First-principles data

formula & case & method & remark & log10 of the Eyring rate per bond in s⁻¹ (80 °C, in pure water) & log10 of the Eyring rate per bond in s⁻¹ (160 °C, in pure water) \\
\hline
aqueous-phase Si–P bond scission in Si(OH)$_3$–PH$_2$ by H2O (phosphorus-doped silicon cluster model) & microsolvated by 3 additional waters, in pure water, associative channel & r2SCAN-D4/SMD//B3LYP-D4 & this method missed its lab check; the change with temperature is unreliable & -0.1 & 0.5 \\